First-principles data

trigonal AgO6SbTe (P-31c, trigonal); HSE06; calculated Eg: 1.90 eV
Mn15SnO4F24 (Cm); r2SCAN+U; V/N: 12.3 Å³/atom
tetragonal GaLiOSc2(001) surface (P4/mmm, tetragonal); r2SCAN; specific surface energy: 1.42 J m⁻²
orthorhombic BaCaSi (Pnma, orthorhombic); TASK; calculated Eg: 0.95 eV
orthorhombic B6Cr2La (Immm, orthorhombic); r2SCAN; calculated Eg: 0.00 eV
monoclinic C6N6O3 (P2_1/c, monoclinic); TASK; calculated offset of the lowest direct gap above the band gap from the TASK meta-GGA: 0.01 eV
orthorhombic AsHfTe (Immm, orthorhombic); r2SCAN; shear modulus: 64 GPa; elastic modulus (E): 154 GPa
orthorhombic SZnZr3 (Cmcm, orthorhombic); HSE06; calculated Eg: 0.00 eV
tetragonal Nb2O7Sr3 (I4/mmm, tetragonal); HSE06; maximum local magnetic moment: 0.08 Bohr magnetons; volume magnetization μ0M: 0.03 T
monoclinic CsHf2I9 (P2/c, monoclinic); r2SCAN+rVV10; crystallographic density Dx: 5.46 g/cc; formation energy ΔEcp relative to the most competing phases: 3 meV per atom; cohesive energy (E_coh): 3.45 eV/atom
tetragonal GeLiRh(001) surface (P4/nmm, tetragonal); r2SCAN; hydrogen adsorption energy calculated with the r²SCAN functional: -0.03 eV; energy of adsorption of CH3 (r²SCAN meta-GGA): 0.53 eV; atomic hydrogen adsorption energy minus CH3 adsorption energy from the r²SCAN meta-GGA: -0.56 eV
monoclinic Ca3Co2O12V3 (C2/c, monoclinic); r2SCAN+U; V/N: 12.0 Å³/atom